Simulation summary

Ag4Bi3Li8Sb (P-43m) / PBEsol / ΔE_f -0.40 eV per atom
L10 NiPd, (110) surface, 7.5 Å film / r2SCAN / vacuum work function 4.88 eV